DFT results

formula & symmetry & case & method & result & observed \\
\hline
cubic CdO & Fm$\bar{3}$m, No. 225 & +0.8% biaxial strain parallel to (001) & r2SCAN & density 8.120 g/cm³; mean distance to the nearest neighbour 2.334 Å; shortest distance from O to its first shell of neighbours 2.334 Å; longest distance from O to its first shell of neighbours 2.372 Å; strain normal to the (001) plane -0.798 % & unstrained CdO (Fm-3m): density = 8.11 g/cm³ (specific gravity) \\
L12 CrPd$_3$ & - & -1.5% uniaxial strain parallel to [001] & r2SCAN & density 10.47 g/cm³; mean distance to the nearest neighbour 2.742 Å; shortest distance from Pd to its first shell of neighbours 2.742 Å; longest distance from Pd to its first shell of neighbours 2.771 Å; mean transverse strain 0.629 % & - \\
hexagonal TaMoCo$_6$ & P$\bar{6}$m2, No. 187 & - & r2SCAN & density 11.48 g/cm³; mean distance to the nearest neighbour 2.458 Å; lattice constant a 5.084 Å; lattice constant c 4.074 Å; mean distance from the Co site to its 12 nearest neighbours 2.521 Å & - \\
SiGe3 & I-42d & - & r2SCAN & density 4.631 g/cm³; mean distance to the nearest neighbour 2.416 Å; lattice constant a 5.608 Å; lattice constant c 11.22 Å; mean distance from the Si site to its 4 nearest neighbours 2.403 Å & - \\
BaYB2O6 & R-3 & - & PBEsol & density 4.047 g/cm³; mean distance to the nearest neighbour 1.592 Å; lattice constant a 5.238 Å; lattice constant c 17.82 Å; mean distance from the Y site to its 6 nearest neighbours 2.240 Å & - \\
Sr2SiGeO6 & P21 & - & PBEsol & density 4.280 g/cm³; lattice constant a 4.368 Å; lattice constant b 12.17 Å; lattice constant c 5.428 Å; β of the conventional cell 90.34 °; mean distance from the Sr site to its first shell of neighbours 2.675 Å & - \\
tetragonal TiMo$_2$CN$_2$ & I4mm, No. 107 & - & r2SCAN & density 7.560 g/cm³; mean distance to the nearest neighbour 2.073 Å; lattice constant a 2.991 Å; lattice constant c 13.74 Å; mean distance from the Mo site to its 6 nearest neighbours 2.233 Å & - \\
cubic Sn$_3$P$_4$ & P$\bar{4}$3m, No. 215 & - & r2SCAN & density 4.502 g/cm³; mean distance to the nearest neighbour 2.546 Å; lattice constant a 5.615 Å; mean distance from the Sn site to its 4 nearest neighbours 2.546 Å & - \\
trigonal Hf$_2$SnS$_2$Se$_4$ & P3m1, No. 156 & - & r2SCAN+D3(BJ) & density 6.438 g/cm³; mean distance to the nearest neighbour 2.625 Å; lattice constant a 3.728 Å; lattice constant c 18.34 Å; mean distance from the Sn site to its 6 nearest neighbours 2.637 Å & - \\
monoclinic ordered AgGaS$_{0.5}$Se$_{1.5}$ & C2, No. 5 & - & r2SCAN & density 5.420 g/cm³; mean distance to the nearest neighbour 2.401 Å; lattice constant a 12.29 Å; lattice constant b 6.011 Å; lattice constant c 5.884 Å; β of the conventional cell 118.4 ° & - \\
trigonal Cs$_2$Mg$_2$Si$_2$O$_7$ & P$\bar{3}$1m, No. 162 & - & HSE06 & density 4.783 g/cm³; mean distance to the nearest neighbour 1.937 Å; lattice constant a 5.343 Å; lattice constant c 6.776 Å; mean distance from the Cs site to its 20 nearest neighbours 3.206 Å & - \\
rhombohedral BiGa$_3$S$_2$Te$_4$ & R3m, No. 160 & - & r2SCAN+D3(BJ) & density 6.311 g/cm³; mean distance to the nearest neighbour 2.706 Å; lattice constant a 3.944 Å; mean distance from the Ga site to its first shell of neighbours 2.753 Å & - \\